nitrogen occupying the arsenic site at the boundary between the Al0.25Ga0.75As layer and the underlying GaAs(001), 1.56×10¹⁴ per cm²
functional: HSE
energy relative to the main interface site (in place of As, in the interior of GaAs): 0.34 eV
energy relative to the main interface site (in place of As, in the first atomic layer of Al0.25Ga0.75As): 0.00 eV
energy relative to the main interface site (in place of As, in the interior of Al0.25Ga0.75As): 0.01 eV

SiO2/Si(001):S_Si, interface site, abrupt model, 1.69×10¹⁴ per cm²
functional: HSE
remark: another sort of site lies lower; energies inside the oxide are probably several eV too high; a lone dopant may differ; an idealized interface; this method failed its lab check
energy relative to the main interface site (in place of Si, in the interior of Si): 1.16 eV
energy relative to the main interface site (in place of Si, in the second atomic layer of Si): 0.00 eV
energy relative to the main interface site (in place of O, in the interface): -1.26 eV
energy relative to the main interface site (in place of Si, in the interior of SiO2): 7.74 eV

SiO2/Si(111):La_Si, interface site, abrupt model, 1.95×10¹⁴ per cm²
functional: HSE
remark: energies inside the insulator are largely the cost of charging the slab; a lone dopant may differ; an idealized interface; this method failed its lab check
energy relative to the main interface site (in place of Si, in the interior of Si): 1.49 eV
energy relative to the main interface site (in place of Si, in the interface): 0.00 eV

As in place of Ge or Si at the interface of NiSi0.5Ge0.5(010) on Si0.5Ge0.5(001), 1.62×10¹⁴ per cm²
functional: HSE
remark: a nearly equal site gives another shift; an idealized interface; the same calculation in r2SCAN failed its lab check
energy relative to the main interface site (in place of Ge, in the interior of Si0.5Ge0.5): 0.73 eV
energy relative to the main interface site (in place of Si, in the third atomic layer of Si0.5Ge0.5): 0.14 eV
energy relative to the main interface site (in place of Si, in the second atomic layer of Si0.5Ge0.5): 0.01 eV
energy relative to the main interface site (in place of Ge, in the first atomic layer of Si0.5Ge0.5): 0.00 eV
energy relative to the main interface site (in place of Ge, in the interior of NiSi0.5Ge0.5): 0.28 eV